When S-site P in 2H-niobium disulphide (2.78% P doping) is calculated with r²SCAN+D3(BJ), the lattice constant a is 3.352 Å, the lattice parameter c is 11.90 Å, the mean distance between the dopant and its 3 nearest neighbours is 2.387 Å and the per-atom volume change ΔV/V$_{0}$ is 0.789 %.

When Cu-site Co (4-fold site) in rhombohedral Cu$_{3}$Mn$_{3}$Se$_{8}$ (space group R$\bar{3}$m) (1 out of 6) is calculated with PBEsol+DMFT, the maximum long-time d-shell magnetic moment in the paramagnetic phase is 2.975 μB and the largest unscreened (instantaneous) d-shell local moment is 3.260 μB.

When Li-site Cd in monoclinic lithium cuprate (space group C2/m) (1 out of 12) is calculated with MVS, the total spin magnetic moment of the cell is 5 μB and the largest atomic spin magnetic moment is 0.515 μB.

When monoclinic Zn$_{2}$CdMgS$_{4}$ (space group Cm) is calculated with SOGGA, the calculated band-gap energy is 1.59 eV.